Computed values

crystal; case; theory; remark; result
isolated system of one neutral fluorine atom and one neutral argon atom; vs. E_cm, classical scattering on the repulsive part of V(r), lowest state found; scalar-relativistic LDA; not checked against measurements; "σ_m at 100 eV 2.14 Å²; σ_m at 300 eV 1.26 Å²; σ_m at 1000 eV 0.572 Å²; σ_m at 3000 eV 0.227 Å²"
neutral Tc atom interacting with a second neutral Tc atom in vacuum; vs. E_cm, classical scattering on the repulsive part of V(r), lowest state found; scalar-relativistic PBE0; not checked against measurements; "σ_m at 100 eV 4.35 Å²; σ_m at 300 eV 2.96 Å²; σ_m at 1000 eV 1.76 Å²; σ_m at 3000 eV 0.942 Å²"
isolated system of one neutral arsenic atom and one neutral xenon atom; vs. E_cm, classical scattering on the repulsive part of V(r), lowest state found; scalar-relativistic Hartree-Fock; not checked against measurements; "σ_m at 100 eV 5.33 Å²; σ_m at 300 eV 3.22 Å²; σ_m at 1000 eV 1.76 Å²; σ_m at 3000 eV 0.914 Å²"
neutral Zr atom interacting with a second neutral Zr atom in vacuum; vs. E_cm, classical scattering on the repulsive part of V(r), lowest state found; scalar-relativistic CCSD(T); not checked against measurements; "σ_m at 100 eV 4.77 Å²; σ_m at 300 eV 3.08 Å²; σ_m at 1000 eV 1.68 Å²"
isolated system of one neutral nitrogen atom and one neutral niobium atom; vs. E_cm, classical scattering on the repulsive part of V(r), lowest state found; scalar-relativistic MP2; "not checked against measurements; less sure, as one determinant describes the pair poorly"; "σ_m at 100 eV 2.45 Å²; σ_m at 300 eV 1.52 Å²; σ_m at 1000 eV 0.736 Å²"
an isolated pair of neutral Be and Ge atoms; lowest electronic state found, classical scattering by the repulsive part of the potential, by centre-of-mass energy; scalar-relativistic Hartree-Fock; not checked against measurements; "σ_m at 100 eV 1.96 Å²; σ_m at 300 eV 1.01 Å²; σ_m at 1000 eV 0.425 Å²; σ_m at 3000 eV 0.164 Å²"
isolated system of one neutral sodium atom and one neutral ruthenium atom; vs. E_cm, classical scattering on the repulsive part of V(r), lowest state found; scalar-relativistic Hartree-Fock; not checked against measurements; "σ_m at 100 eV 3.47 Å²; σ_m at 300 eV 1.98 Å²; σ_m at 1000 eV 0.970 Å²; σ_m at 3000 eV 0.460 Å²"
isolated system of one neutral sodium atom and one neutral zinc atom; vs. E_cm, classical scattering on the repulsive part of V(r), lowest state found; scalar-relativistic Hartree-Fock; not checked against measurements; "σ_m at 100 eV 2.81 Å²; σ_m at 300 eV 1.65 Å²; σ_m at 1000 eV 0.774 Å²; σ_m at 3000 eV 0.354 Å²"
isolated system of one neutral copper atom and one neutral tantalum atom; vs. E_cm, classical scattering on the repulsive part of V(r), lowest state found; scalar-relativistic LDA; not checked against measurements; "σ_m at 100 eV 4.07 Å²; σ_m at 300 eV 2.68 Å²; σ_m at 1000 eV 1.57 Å²; σ_m at 3000 eV 0.886 Å²"
isolated system of one neutral palladium atom and one neutral bismuth atom; vs. E_cm, classical scattering on the repulsive part of V(r), lowest state found; scalar-relativistic ωB97M-V; not checked against measurements; "σ_m at 100 eV 5.79 Å²; σ_m at 300 eV 3.83 Å²; σ_m at 1000 eV 2.20 Å²; σ_m at 3000 eV 1.24 Å²"
isolated system of one neutral sodium atom and one neutral palladium atom; vs. E_cm, classical scattering on the repulsive part of V(r), lowest state found; scalar-relativistic r²SCAN; not checked against measurements; "σ_m at 100 eV 3.41 Å²; σ_m at 300 eV 2.01 Å²; σ_m at 1000 eV 1.00 Å²; σ_m at 3000 eV 0.474 Å²"
isolated system of one neutral potassium atom and one neutral molybdenum atom; vs. E_cm, classical scattering on the repulsive part of V(r), lowest state found; scalar-relativistic r²SCAN; not checked against measurements; "σ_m at 100 eV 4.07 Å²; σ_m at 300 eV 2.46 Å²; σ_m at 1000 eV 1.28 Å²; σ_m at 3000 eV 0.622 Å²"
isolated system of one neutral silicon atom and one neutral tellurium atom; vs. E_cm, classical scattering on the repulsive part of V(r), lowest state found; scalar-relativistic CCSD(T); not checked against measurements; "σ_m at 100 eV 4.16 Å²; σ_m at 300 eV 2.45 Å²; σ_m at 1000 eV 1.26 Å²; σ_m at 3000 eV 0.598 Å²"
an isolated pair of neutral Tc and Lu atoms; lowest electronic state found, classical scattering by the repulsive part of the potential, by centre-of-mass energy; scalar-relativistic MP2; "not checked against measurements; less sure, as one determinant describes the pair poorly; far from CCSD(T), as second order isn't enough"; "σ_m at 100 eV 4.51 Å²; σ_m at 300 eV 3.09 Å²; σ_m at 1000 eV 1.85 Å²; σ_m at 3000 eV 1.05 Å²"
isolated system of one neutral antimony atom and one neutral lead atom; vs. E_cm, classical scattering on the repulsive part of V(r), lowest state found; scalar-relativistic CCSD(T); not checked against measurements; "σ_m at 100 eV 5.98 Å²; σ_m at 300 eV 3.98 Å²"
an isolated pair of neutral Zn and Lu atoms; lowest electronic state found, classical scattering by the repulsive part of the potential, by centre-of-mass energy; scalar-relativistic PBE0; not checked against measurements; "σ_m at 100 eV 4.32 Å²; σ_m at 300 eV 2.75 Å²; σ_m at 1000 eV 1.58 Å²; σ_m at 3000 eV 0.890 Å²"
isolated system of one neutral tin atom and one neutral tellurium atom; vs. E_cm, classical scattering on the repulsive part of V(r), lowest state found; scalar-relativistic PBE0; not checked against measurements; "σ_m at 100 eV 5.63 Å²; σ_m at 300 eV 3.67 Å²; σ_m at 1000 eV 2.10 Å²; σ_m at 3000 eV 1.12 Å²"
isolated system of one neutral krypton atom and one neutral palladium atom; vs. E_cm, classical scattering on the repulsive part of V(r), lowest state found; scalar-relativistic ωB97M-V; not checked against measurements; "σ_m at 100 eV 4.64 Å²; σ_m at 300 eV 3.01 Å²; σ_m at 1000 eV 1.69 Å²; σ_m at 3000 eV 0.881 Å²"
isolated system of one neutral sodium atom and one neutral xenon atom; vs. E_cm, classical scattering on the repulsive part of V(r), lowest state found; scalar-relativistic CCSD(T); not checked against measurements; "σ_m at 100 eV 3.91 Å²; σ_m at 300 eV 2.27 Å²; σ_m at 1000 eV 1.13 Å²"
isolated system of one neutral beryllium atom and one neutral argon atom; vs. E_cm, classical scattering on the repulsive part of V(r), lowest state found; scalar-relativistic Hartree-Fock; not checked against measurements; "σ_m at 100 eV 2.00 Å²; σ_m at 300 eV 0.902 Å²; σ_m at 1000 eV 0.342 Å²; σ_m at 3000 eV 0.118 Å²"
isolated system of one neutral yttrium atom and one neutral xenon atom; vs. E_cm, classical scattering on the repulsive part of V(r), lowest state found; scalar-relativistic Hartree-Fock; not checked against measurements; "σ_m at 100 eV 6.26 Å²; σ_m at 300 eV 3.70 Å²; σ_m at 1000 eV 1.93 Å²; σ_m at 3000 eV 1.02 Å²"
an isolated pair of neutral As atoms; lowest electronic state found, classical scattering by the repulsive part of the potential, by centre-of-mass energy; scalar-relativistic ωB97M-V; not checked against measurements; "σ_m at 100 eV 3.92 Å²; σ_m at 300 eV 2.44 Å²; σ_m at 1000 eV 1.37 Å²; σ_m at 3000 eV 0.709 Å²"
isolated system of one neutral germanium atom and one neutral osmium atom; vs. E_cm, classical scattering on the repulsive part of V(r), lowest state found; scalar-relativistic r²SCAN; not checked against measurements; "σ_m at 100 eV 4.58 Å²; σ_m at 300 eV 2.97 Å²; σ_m at 1000 eV 1.69 Å²; σ_m at 3000 eV 0.952 Å²"
an isolated pair of neutral Br and Pb atoms; lowest electronic state found, classical scattering by the repulsive part of the potential, by centre-of-mass energy; scalar-relativistic PBE0; not checked against measurements; "σ_m at 100 eV 5.36 Å²; σ_m at 300 eV 3.43 Å²; σ_m at 1000 eV 1.95 Å²; σ_m at 3000 eV 1.06 Å²"
an isolated pair of neutral Hg atoms; lowest electronic state found, classical scattering by the repulsive part of the potential, by centre-of-mass energy; scalar-relativistic MP2; not checked against measurements; "σ_m at 100 eV 6.30 Å²; σ_m at 300 eV 4.15 Å²"
neutral Ta atom interacting with a second neutral Ta atom in vacuum; vs. E_cm, classical scattering on the repulsive part of V(r), lowest state found; scalar-relativistic ωB97M-V; not checked against measurements; "σ_m at 100 eV 4.93 Å²; σ_m at 300 eV 3.39 Å²; σ_m at 1000 eV 2.08 Å²; σ_m at 3000 eV 1.25 Å²"
isolated system of one neutral argon atom and one neutral scandium atom; vs. E_cm, classical scattering on the repulsive part of V(r), lowest state found; scalar-relativistic Hartree-Fock; not checked against measurements; "σ_m at 100 eV 3.73 Å²; σ_m at 300 eV 2.04 Å²; σ_m at 1000 eV 0.945 Å²; σ_m at 3000 eV 0.414 Å²"
isolated system of one neutral fluorine atom and one neutral strontium atom; vs. E_cm, classical scattering on the repulsive part of V(r), lowest state found; scalar-relativistic MP2; not checked against measurements; "σ_m at 100 eV 2.77 Å²; σ_m at 300 eV 1.68 Å²; σ_m at 1000 eV 0.826 Å²; σ_m at 3000 eV 0.369 Å²"
isolated system of one neutral calcium atom and one neutral krypton atom; vs. E_cm, classical scattering on the repulsive part of V(r), lowest state found; scalar-relativistic PBE0; not checked against measurements; "σ_m at 100 eV 4.48 Å²; σ_m at 300 eV 2.54 Å²; σ_m at 1000 eV 1.21 Å²; σ_m at 3000 eV 0.587 Å²"
isolated system of one neutral neon atom and one neutral cobalt atom; vs. E_cm, classical scattering on the repulsive part of V(r), lowest state found; scalar-relativistic Hartree-Fock; not checked against measurements; "σ_m at 100 eV 2.62 Å²; σ_m at 300 eV 1.42 Å²; σ_m at 1000 eV 0.669 Å²; σ_m at 3000 eV 0.308 Å²"
an isolated pair of neutral B and Os atoms; lowest electronic state found, classical scattering by the repulsive part of the potential, by centre-of-mass energy; scalar-relativistic CCSD(T); not checked against measurements; "σ_m at 100 eV 2.51 Å²; σ_m at 300 eV 1.48 Å²; σ_m at 1000 eV 0.721 Å²; σ_m at 3000 eV 0.330 Å²"
an isolated pair of neutral Y and Te atoms; lowest electronic state found, classical scattering by the repulsive part of the potential, by centre-of-mass energy; scalar-relativistic ωB97M-V; not checked against measurements; "σ_m at 100 eV 5.71 Å²; σ_m at 300 eV 3.48 Å²; σ_m at 1000 eV 1.89 Å²; σ_m at 3000 eV 1.00 Å²"